Calculated properties

Q: What does rev-vdW-DF2 give for a 6-atom In nanocluster on the (101) face of α-cristobalite SiO2 carrying 2.4 Me3SiO groups/nm² and 2.4 OH groups/nm² (no chemical reaction with the support) (remark: the same calculation in r2SCAN+rVV10 missed its lab check; may include a change of the surface itself)?
A: The energy of the heaped or upright form less the flat-lying form is -0.45 eV.